Formula, Space group, Method, Remark, Result
Sc5Zn3, P4/mmm, r²SCAN, -, Neel temperature 153 K; Curie Weiss temperature 294 K
La2Mn2C3, C2/m, r²SCAN, -, Neel temperature 271 K; mean field temperature 492 K; Curie Weiss temperature 90 K; magnon bandwidth 277 meV; fastest magnon speed 48 km/s; slowest magnon speed 18 km/s
Y-Cr-Ir compound Y2CrIr3, "R-3m, rhombohedral", r²SCAN, "With all its spins parallel, the crystal lies 25 meV per spin above this order in r2SCAN, which is far less than in the model. So its spins don't follow the model, and none of these values can be relied on", Neel temperature 205 K; mean field temperature 321 K; magnon bandwidth 91 meV
Y-Sc-Cu compound YSc2Cu, "Pnma, orthorhombic", r²SCAN, -, Neel temperature 101 K; mean field temperature 128 K; Curie Weiss temperature 71 K; magnon bandwidth 147 meV; fastest magnon speed 25 km/s; slowest magnon speed 14 km/s
FeGeOTe, Pbcm, r²SCAN, -, Neel temperature 158 K; mean field temperature 268 K; Curie Weiss temperature -133 K; magnon bandwidth 50 meV; fastest magnon speed 12 km/s; slowest magnon speed 4.0 km/s
La-Y-Ga-Sn compound LaYGaSn, "Amm2, orthorhombic", r²SCAN, -, Neel temperature 83 K
VS3, P21/m, r²SCAN, -, Neel temperature 42 K; mean field temperature 136 K; Curie Weiss temperature -184 K
VCrGeC, "P-3m1, trigonal", r²SCAN, "With all its spins parallel, the crystal lies 72 meV per spin above this order in r2SCAN, which is far more than in the model. So its spins don't follow the model, and none of these values can be relied on", Neel temperature 393 K; mean field temperature 724 K; magnon bandwidth 295 meV; fastest magnon speed 15 km/s; slowest magnon speed 6.4 km/s